A N_As center in AsIn (neutral charge state) was studied in DFT (r2SCAN), where its distance from N to In (the 4 nearest In) equals 2.27 Å.